Calculated properties

Calculations on a surface Hf atom (bonded to 4 O and 2 H, and to Si of the adsorbate; 0.8 Å below the adsorbate-free surface's top heavy atom) beside intact adsorbed Si2H6 on clean monoclinic HfO2(001) surface (adsorption density 0.95 nm⁻²) with r2SCAN ΔSCF on r2SCAN+rVV10 geometries (remark: its lab check passed, but had no case like this; the surface is metastable, as it has a lower form; its calibration, in a metal, may not carry over; at best metastable, as a reacted form is lower; a bond of the surface opens; less sure for a transition metal in a compound) yield a Hf 4f7/2 binding energy (referenced to the vacuum level of the adsorbate-free surface, calibrated to one measured line) of 21.94 eV.